When SnPbMg₂Te₄ in Pmm2 is calculated with PBEsol, the atomic volume is 29.3 Å3/atom.